First-principles data

Task: estimate the r²SCAN result for Ti3FeB7 [Cmcm].
Answer: plasma energy 3.02 eV, v$_{F}$,rms 2.98 ×10⁵ m/s, product of resistivity and mean free path 17.0 ×10⁻¹⁶ Ω m², smallest intraband plasma frequency 2.52 eV, max. plasma freq. 3.66 eV and resistivity × MFP along the best axis 12.3 ×10⁻¹⁶ Ω m²